TaURbO$_{6}$ in Imma by DFT (r2SCAN) -> CBM effective mass 27.00 mₑ
NpPtCaO$_{6}$ in P-31c by DFT (r2SCAN) -> CBM effective mass 5.60 mₑ
Sc$_{2}$Te$_{3}$O$_{9}$ in P6$_{3}$/m by DFT (r2SCAN) -> CBM effective mass 2.30 mₑ
ZnMg$_{14}$CaO$_{16}$ in Pmmm by DFT (r2SCAN) -> CBM effective mass 0.37 mₑ
Zr$_{4}$HgS$_{8}$ in R-3m by r²SCAN+rVV10 -> CBM effective mass 0.92 mₑ
KNO$_{3}$ phase IV in Pnma by DFT (r2SCAN) -> CBM effective mass 6.00 mₑ
AgRbH$_{2}$ in I-42d by DFT (r2SCAN) -> CBM effective mass 0.42 mₑ
C10H8N2O4Zn in P-1 by r²SCAN+rVV10 -> CBM effective mass 6.10 mₑ
K3LaU2Te6 in C2/m by r²SCAN+rVV10 -> CBM effective mass 0.53 mₑ
LaTeI in Pmmn by r²SCAN+rVV10 -> CBM effective mass 1.40 mₑ
IrBaCl$_{6}$ in C2/c by r²SCAN+rVV10 -> CBM effective mass 28.00 mₑ
Al$_{2}$Sr$_{3}$As$_{4}$ in Pnnm by r²SCAN+rVV10 -> CBM effective mass 0.34 mₑ
BiCe2Rb3Se6 in C2/m, monoclinic by r²SCAN+rVV10 -> CBM effective mass 31.00 mₑ
C12H18Br2N2O2 in P-1 by r²SCAN+rVV10 -> CBM effective mass 24.00 mₑ
Rb3PrTm2Te6 in C2/m by r²SCAN+rVV10 -> CBM effective mass 0.50 mₑ
Fr$_{5}$ClF$_{4}$ in C2/m by r²SCAN+rVV10 -> CBM effective mass 0.34 mₑ